DFT results

Q: What does DFT (r2SCAN) give for Sc at the Σ5(001) twist GB in fcc Cu (taking the place of copper atoms, 3.13 solute atoms per square nanometre)?
A: The min. Sc-Cu interatomic distance, d_min is 2.71 angstrom, the Sc solute Bader net charge is 1.60 e and the normal expansion relative to the clean grain boundary is 0.21 angstrom.